First-principles data

monoclinic LaTaO4 (space group P2_1/c); r²SCANh; calculated widest DOS gap near the Fermi level EF 4.858 eV; calculated energy gap between occupied and unoccupied states 4.858 eV
cubic Mg2Ge; HSE06; calculated widest DOS gap near the Fermi level EF 0.572 eV; calculated energy gap between occupied and unoccupied states 0.572 eV [expt.: band gap = 0.54 eV (antifluorite, 298 K, indirect)]
CaMnF5 (space group C2/c); HSE06 (remark: not the ground state; doubtful); calculated widest DOS gap near the Fermi level EF 3.013 eV
NaCd2GaO4 (space group I-42m), neutral O vacancy, 40-atom cell; PBEsol; calculated widest DOS gap near the Fermi level EF 1.344 eV; calculated energy gap between occupied and unoccupied states 1.344 eV